Calculated properties

According to HSE06 ΔSCF on r²SCAN+rVV10 geometries, a surface Al atom (bonded to 5 O; 1.6 Å below the adsorbate-free surface's top heavy atom; one of 2 alike) beside intact adsorbed WOCl4 on bare α-Al2O3(0001) (coverage 0.73 per nm²) (remark: its lab check passed, but had no case like this; partly dissociated, with a bond stretched by over 18%; its calibration, in a metal, may not carry over; at best metastable, as a reacted form is lower; a bond of the surface opens) has an Al 2p3/2 binding energy (referenced to the vacuum level of the adsorbate-free surface, calibrated to one measured line) of 78.62 eV.
According to CCSD(T)//ωB97X-D3(BJ), gas-phase ligand exchange between CuI and SiCl<sub>4</sub> to form CuCl and SiCl<sub>3</sub>I (remark: not checked against measurements; the saddle lies below the separated products; its basis overbinds saddles with such heavy atoms, so the barrier is probably too low) has an enthalpy barrier at 298 K with respect to the free reactants on the singlet potential energy surface of 29.6 kJ mol⁻¹.
At the r²SCAN+rVV10 level, one Cl2 molecule in a-SiO<sub>2</sub> (normal density, bond-switching model) (at one cell's bottleneck, in a ring of 7 Si and 7 O atoms, centred 2.54 Å from the nearest atom of the undisturbed glass, closest contact Cl to O 2.61 Å) (remark: the glass is a bond-switching model) shows a hop length d over the migration barrier of 3.5 angstrom, a Δr<sub>max</sub> of the glass atoms (initial to final state of the jump) of 0.4 angstrom, a barrier height of that single hop above the higher of its two minima, at coarser numerical settings of 0.66 eV and a barrier height of that single hop above the lower of its two minima, at coarser numerical settings of 1.18 eV.
At the PBEsol + non-self-consistent spin-orbit coupling on rescaled r²SCAN geometries level, a freestanding (110) thin film (t = 5.08 nm) of IrAl in Pm-3m, cubic (conduction along [001] at 300 K, 24 atomic planes thick) (remark: not checked against measurements) shows a width-normalized ballistic conductance of 23.5 G₀/nm, a ballistic conductance per unit cross-sectional area of 0.358 ×10¹⁵ S/m², a ratio of ballistic conductance per cross-sectional area to that of the bulk of 1.10 and a fraction of bulk conductivity at the same constant scattering time of 0.877.
According to DD-PBE0 on HSE06 geometries, an Au atom occupying a Ga lattice site (AuGa) in gallium arsenide (charge 0, spin 1, about C3v symmetry, nucleus: As with 4 Ga at 2.45 to 2.47 Å, 6.19 Å from the atom with the most spin, mean of 6 alike) (remark: the ground state is unsure; sensitive to the k-mesh; rough, as it's sensitive to the k-mesh; the sign means little, as η is near 1) has an eQV_zz/h at the ⁷⁵As nucleus of 8.62 MHz.
At the r²SCAN ΔSCF on r²SCAN+rVV10 geometries level, a C atom (in C4H12HfN2; bonded to 3 H and N; C-N 1.44 Å) of the adsorbed product of the step Hf(NMe2)3* → Hf(NMe2)2* + NMe2* (earlier: Hf(NMe2)4 dissociates at its bond to NMe2) on clean TiN(100) (0.86 nm⁻² coverage) (remark: not checked against measurements; the program warned about the relaxation's electronic state; the product may have lower forms; the hole is probably overscreened in this small cell) shows a core-level C 1s binding-energy shift (relative to C bonded to 3 H and N in gaseous Hf(NMe2)4, a mean over 8 such atoms, after adding the adsorbate-free surface's work function) of -1.81 eV and a final-state (screening) part of the C 1s shift (relative to C bonded to 3 H and N in gaseous Hf(NMe2)4, a mean over 8 such atoms, after adding the adsorbate-free surface's work function) of -1.61 eV.
According to ωB97M-V/SMD//B3LYP-D4, acid hydrolysis of the Ge–Se bond in the GeSe cluster model GeH<sub>2</sub>(OH)-SeGeH<sub>3</sub> by aqueous H<sub>3</sub>O⁺ (3 additional explicit water molecules, 1 M etchant, associative mechanism) (remark: this method missed its lab check; probably too high, as the hydronium must stay beside the bond) has a gas-phase electronic energy component of the Gibbs free energy of activation at 25 °C of 34.0 kJ mol⁻¹, a solvation contribution to the Gibbs free energy of activation (implicit solvent, 25 °C) of 2.5 kJ mol⁻¹, a ZPE part of the Gibbs barrier (25 °C) of 3.6 kJ mol⁻¹, a thermal contribution to the activation enthalpy (excluding zero-point energy) at 25 °C of -3.5 kJ mol⁻¹ and a −TΔ‡S (25 °C) of 63.1 kJ mol⁻¹.
According to LAK + Landauer transport, Zn substituting for Si at the (011) twin boundary in MnP-type NiSi (1.51 solute atoms per nm²) (remark: the same calculation in r2SCAN missed its lab check on pure metals' clean boundaries; the solute hardly binds there; the solute's site lies off the boundary plane; may not be converged) has a Δγ<sub>GB</sub> (specific resistance change from the clean GB) of 0.47 fΩ m², an area-specific resistance of 2.36 fΩ m², an average electron reflection coefficient of 56.9 % and a G/A (Landauer) of 0.2411 ×10¹⁵ S/m².
According to r²SCAN-D4/SMD//B3LYP-D4, NH<sub>2</sub>O⁻ attack on the germanium model cluster GeH(GeH<sub>3</sub>)<sub>2</sub>-H in water with cleavage of the Ge–H bond (3 additional explicit water molecules, 1 M etchant, associative mechanism) (remark: this method missed its lab check; no saddle was found, so a constrained structure stands in for it) has a G(TS1) − G(separated reactants) for Ge–O formation at 25 °C of 67.7 kJ mol⁻¹.
According to PBEsol, a SnS-type SnSiSeTe monolayer in which Si and Se sit on the upper side and Sn and Te on the lower side (with the off-centring along the diagonal, lattice relaxed independently) (remark: not checked against measurements; the gap closes away from the polar form, so it's sensitive to the k-mesh) has an energy difference ΔE relative to the polar phase of 45.19 meV per 4-atom cell.
At the PBEsol on r²SCAN+rVV10 geometries level, perovskite-type CaTiO<sub>3</sub> in which zinc replaces 1 of the titanium atoms and lanthanum replaces 2 of the calcium atoms in 8 formula units (stress-free P1 cell, most stable ordering found, pseudocubic frame with a ≤ b ≤ c) (remark: not checked against measurements) shows an average BEC of Ca along a of 2.45 e, a mean Born charge of calcium in the b direction of 2.62 e, a ⟨Z*<sub>cc</sub>⟩ of Ca of 2.48 e, an average BEC of La along a of 4.28 e, a mean Born charge of lanthanum in the b direction of 3.92 e and a ⟨Z*<sub>cc</sub>⟩ of La of 4.26 e.
At the LDA level, t-ZrO<sub>2</sub>:Ga (P42/nmc) with 6.25% Ga on the cation sublattice and 1.56% charge-compensating V_O on the O sublattice (lattice-matched to the polar phase's (111) plane under +2% biaxial strain, own minimum-energy orientation, cation disorder from a single Zr<sub>30</sub>Ga<sub>2</sub>O<sub>63</sub> SQS) (remark: the same calculation in r2SCAN+rVV10 missed its lab check; the tetragonal cell is distorted, and is tetragonal only on average) shows an energy difference from the polar Pca2_1 film, E − E<sub>film</sub>(Pca2_1) of -8.7 meV per formula unit.
According to LAK on r²SCAN geometries, an O atom (bonded to 3 In and 1 Zn; 2.74 Å from the defect) at an O vacancy (charge 0; the missing O was bonded to 2 In, 1 Ga and 1 Zn; nearest metals Zn at 1.6 Å, Ga at 1.7 Å, In at 2.4 Å, In at 2.6 Å and In at 3.5 Å) in non-crystalline In–Ga–Zn oxide with [In]:[Ga]:[Zn] = 2:3:1 (remark: such values missed their lab check; a learned potential made the glass) has a ¹⁷O quadrupolar coupling constant C_Q of -4.38 MHz.
According to r2SCAN, Ge_i in amorphous Si<sub>2</sub>N<sub>2</sub>O (0 charge state, average over supercells) (remark: a learned potential made the glass; the guest binds to a flaw of the glass in some cells) has a QTAIM charge of Ge at the start of migration of 0.74 e, a net magnetic moment (spin) before the hop of 0.0 Bohr magnetons, a NN distance of Ge (initial state, IS, of the migration path) of 1.83 angstrom and a glass strain energy at the initial minimum of the migration path of 4.72 eV.
At the RPBE on r²SCAN geometries level, dissolved Ga in VN in P-6m2 (rich limits set by the pure elements or spontaneous vacancies, ignoring other compounds) (remark: not checked against measurements) shows an equilibrium interstitial diffusion activation energy Q in the V-rich limit, measured from its lowest-energy site of 7.48 eV and an equilibrium interstitial diffusion activation energy Q in the N-rich limit, measured from its lowest-energy site of 9.43 eV.
According to HSE06+D3(BJ)//r²SCAN+rVV10, a 4-atom palladium cluster supported on monolayer PtSe<sub>2</sub> in the 1T phase (unreacted with the surface) (remark: the same calculation in r2SCAN+rVV10 missed its lab check) has an energy change on going from the flat-lying to the heaped or upright form of 0.48 eV.
At the r2SCAN level, an O atom (bonded to 2 Ga; 3.97 Å from the defect) at an O vacancy (charge 0; the missing O was bonded to 3 Ga; nearest metals Ga at 1.5 Å, Ga at 1.6 Å, Ga at 2.8 Å, Ga at 3.1 Å and Ga at 3.7 Å) in gallium zinc oxide (amorphous, 5 Ga per 1 Zn) (remark: such values missed their lab check; a learned potential made the glass) shows a ¹⁷O quadrupolar coupling constant C_Q of 5.62 MHz and a quadrupole asymmetry parameter η of 0.69.
According to RPBE, V migration by the vacancy mechanism in Ni in Fm-3m (path: the lowest for long-range travel, on Ni's site, paired with a vacancy of Ni) (remark: this method missed its lab check) has an activation energy for migration under hydrostatic strain, volume change -1.5% of 1.045 eV, an activation energy for migration under hydrostatic strain, volume change +1.5% of 0.979 eV, a lowest migration barrier over all orientations under -2% biaxial strain in the (111) plane of 1.058 eV, a lowest migration barrier over all orientations under +2% biaxial strain in the (111) plane of 0.949 eV, an E<sub>m</sub> under [100] uniaxial stress at -1% strain (most favourable orientation) of 0.977 eV and an E<sub>m</sub> under [100] uniaxial stress at +1% strain (most favourable orientation) of 0.940 eV.
According to ωB97M-V/SMD//B3LYP-D4, the splitting of the SiF<sub>2</sub>-Si bond by NH<sub>2</sub>O⁻ at a (100)-type edge atom of a water-solvated ten-atom silicon cage with dangling bonds saturated by hydrogen (3 additional explicit water molecules, 1 M etchant, associative mechanism) (remark: this method missed its lab check) has a relative free energy of the product complex (PC) at 25 °C, with the sum of the isolated reactants set to zero of -149.7 kJ mol⁻¹.
At the HSE06+D3(BJ)//r²SCAN+rVV10 level, a 6-atom Fe cluster on bare β-Si<sub>3</sub>N<sub>4</sub>(0001) (unreacted with the surface) (remark: the same calculation in r2SCAN+rVV10 missed its lab check; the program warned about an electronic state; its magnetic state differs between methods; the surface is metastable, as it has a lower form; the flat form isn't level) shows an energy change on going from the flat-lying to the heaped or upright form of 1.82 eV.
According to r²SCAN+rVV10//rev-vdW-DF2, the elementary step CHCHCH* + * → C<sub>2</sub>H<sub>2</sub>* + CH* on Co(0001) (remark: the same calculation in rev-vdW-DF2 missed its lab check; the saddle has no imaginary mode on a rigid slab; DFT didn't follow the whole path) has an E<sub>a</sub> from the adsorbed reactant of 0.91 eV.
At the transition-state theory with Eckart tunneling on ωB97M-V//ωB97X-D3(BJ) level, the gas-phase protolysis NiCl2 + HN(CH3)2 → Ni(N(CH3)2)Cl + HCl (remark: this method missed its lab check on rates; the pair may be trapped as a complex) shows a log10 P<sub>rxn</sub> (per collision, T = 100 °C, high-pressure limit) of -11.5, a log10 P<sub>rxn</sub> (per collision, T = 200 °C, high-pressure limit) of -9.9, a log10 P<sub>rxn</sub> (per collision, T = 300 °C, high-pressure limit) of -8.8 and a log10 P<sub>rxn</sub> (per collision, T = 400 °C, high-pressure limit) of -8.0.
According to collision theory for hard spheres 5 Å across, the gas-phase ligand exchange Mo(N(CH3)2)4 + AlCl3 → Mo(N(CH3)2)3Cl + Al(N(CH3)2)Cl2 (remark: not checked against measurements; no saddle was found, and the real rate may be far lower; one step's saddle wasn't found in DFT; the pair may be trapped as a complex) has a log10 of an upper bound on the high-pressure-limit rate coefficient in cm³ molecule⁻¹ s⁻¹ at 100 °C of -9.6, a log10 of an upper bound on the high-pressure-limit rate coefficient in cm³ molecule⁻¹ s⁻¹ at 200 °C of -9.6, a log10 of an upper bound on the high-pressure-limit rate coefficient in cm³ molecule⁻¹ s⁻¹ at 300 °C of -9.5 and a log10 of an upper bound on the high-pressure-limit rate coefficient in cm³ molecule⁻¹ s⁻¹ at 400 °C of -9.5.
According to r²SCAN+rVV10, a 5-atom antimony cluster supported on monolayer SnS<sub>2</sub> in the 1T phase (unreacted with the surface) (remark: this method missed its lab check) has an energy change on going from the flat-lying to the heaped or upright form of -1.40 eV.